First-principles data

With r2SCAN, we obtain for a (010)-oriented Mg3Au2Zn surface [Cmmm] a vacuum work function of 3.9 eV.
With r2SCAN+rVV10, we obtain for AgMgInTe3 [Cm] a calculated minimum vertical gap between the valence and conduction bands of 0.82 eV.
Calculations on TiWCu [P4/nmm] with revTPSS yield a mean atomic volume of 14 Å³ per atom.
Calculations on Sr2PtZn3 [Cm] with r2SCAN yield a hyperbolic window width ΔE of 0.00 eV, a CIELAB chroma of 8, a CIE L* of 81, a CIE a* of 1, a CIELAB b* of 8 and a smallest principal plasma frequency ħω_p of 2.65 eV.
With HSE06, we obtain for Gd2BiI2 [P-3m1] a calculated energy gap of 0.0 eV.
With Kwant, on bands from HSE06 with spin-orbit coupling, we obtain for CsAg5S3 [Pmma] (plane: (0 1 0), donors: 10, acceptors: 10, bias: 0.3, permittivity: 22.4) (remark: with a chosen permittivity of 22.4) a tunnelling current at a reverse bias of 0.3 V of 4.9 log₁₀ of A/cm², a tunneling resistance-area product (RA) at zero bias of -3.9 log₁₀ of Ω cm² and a peak forward tunneling current density of 1.99 log₁₀ of A/cm².
With a fit to the RPA's screening (on r2SCAN's bands), we obtain for SrGa2Te4 [Cccm] a screening wavenumber of 1.15 Å⁻¹.
Calculations on GeSb4Se4 [P-3m1] with HSE06 yield a magnetic moment per atom of 0.0 μ_B/atom.
With r2SCAN+rVV10, we obtain for As4O5Cl2 [P21/c] a heat of formation of -1.2 eV/atom.
With r2SCAN, we obtain for K2Pb2O3 [I213] a lattice thermal conductivity along the a axis at 300 K from the Boltzmann transport equation with r2SCAN of 1.12 W/m·K, a κ_L along b at 300 K (r2SCAN, phonon BTE) of 1.12 W/m·K, a c-axis lattice thermal conductivity at 300 K from the Boltzmann transport equation with r2SCAN of 1.12 W/m·K, a r2SCAN BTE mean free path Λ_50 at 50% thermal conductivity accumulation at 300 K of 26.6 nm, an isotopically pure average lattice thermal conductivity at 300 K (r2SCAN, BTE) of 1.12 W/m·K and a four-phonon scattering rate of heat-carrying phonons normalized to their total rate at 300 K (Boltzmann equation, r2SCAN functional) of 9.9 %.
Calculations on SrNi2Si [P63/mmc] with r2SCAN+rVV10 yield a spectral width of the transparent region above the lowest plasmon frequency of 0.00 eV, a hyperbolic window width ΔE of 0.94 eV, a CIELAB chroma of 2, a CIE L* of 75, a CIE a* of -2 and a CIELAB b* of 0.0.
Calculations on a (130)-oriented Mg7In5 surface [Cmmm] with r2SCAN yield a specific surface energy of 0.7 J/m^2.